Simulation summary

| Compound | Theory | Remark | Result |
|---|---|---|---|
| F-43m AlP(110) on I4mm BaSrTi2O6(100) [perovskite (110)] | r2SCAN+rVV10 with HSE06 band edges | - | VBO (film − the substrate) 2.81 eV; CBO (film − the substrate) 1.77 eV |
| AlGaN₂(100) [wurtzite (11-20)] deposited on hafnium triselenide (001) | r2SCAN+rVV10 with HSE06 band edges | - | VBO (film − the substrate) -0.56 eV; CBO (film − the substrate) 3.00 eV |
| Pnma BaCO3(100) on P-3m1 CaZn2P2(0001) | r2SCAN+rVV10 with HSE06 band edges | - | VBO (film − the substrate) -2.97 eV; CBO (film − the substrate) 1.80 eV |
| perovskite calcium stannate (010) deposited on strontium titanate (100) | r2SCAN+rVV10 with HSE06 band edges | this method missed its lab check | VBO (film − the substrate) -0.66 eV; CBO (film − the substrate) 0.22 eV |
| orthorhombic barium titanate (100) deposited on Ca₄Sb₂O(001) | r2SCAN+rVV10 with HSE06 band edges | - | VBO (film − the substrate) -4.05 eV; CBO (film − the substrate) -1.90 eV |
| gallium phosphide (110) deposited on potassium hexafluorosilicate (110) | r2SCAN+rVV10 with HSE06 band edges | - | VBO (film − the substrate) 5.43 eV; CBO (film − the substrate) -2.56 eV |
| indium arsenide (110) deposited on aluminum arsenide (100) | r2SCAN+rVV10 with HSE06 band edges | - | VBO (film − the substrate) 0.55 eV; CBO (film − the substrate) -1.14 eV |
| lead zirconate (001) deposited on calcium hydride iodide (001) | r2SCAN+rVV10 with HSE06 band edges | - | VBO (film − the substrate) 1.22 eV; CBO (film − the substrate) 0.84 eV |
| F-43m AlAs(110) on Pnma YScO3(001) | r2SCAN+rVV10 with HSE06 band edges | - | VBO (film − the substrate) 2.70 eV; CBO (film − the substrate) -1.62 eV |
| lanthanum disilicate (001) deposited on calcium chromate (110) | r2SCAN+rVV10 with HSE06 band edges | - | VBO (film − the substrate) 0.44 eV; CBO (film − the substrate) 3.83 eV |
| TaRuSb(110) deposited on copper indium telluride (110) | r2SCAN+rVV10 with HSE06 band edges | - | VBO (film − the substrate) 0.11 eV; CBO (film − the substrate) 0.53 eV |
| lanthanum oxyfluoride (001) deposited on perovskite calcium stannate (010) | r2SCAN+rVV10 with HSE06 band edges | - | VBO (film − the substrate) 1.03 eV; CBO (film − the substrate) 3.22 eV |
| boron phosphide (110) deposited on NdRhO₃(100) | r2SCAN+rVV10 with HSE06 band edges | 4f levels left out | VBO (film − the substrate) 1.62 eV; CBO (film − the substrate) 1.31 eV |
| aluminum niobate (001) deposited on GST(0001) | r2SCAN+rVV10 with HSE06 band edges | - | VBO (film − the substrate) -3.64 eV; CBO (film − the substrate) 1.15 eV |
| ferroelectric orthorhombic zirconia(100) deposited on Sc₄C₃(100) | r2SCAN+rVV10 with HSE06 band edges | - | VBO (film − the substrate) -3.87 eV; CBO (film − the substrate) 0.66 eV |
| cubic cadmium selenide (110) deposited on indium phosphide (110) | HSE06 | - | VBO (film − the substrate) -0.48 eV |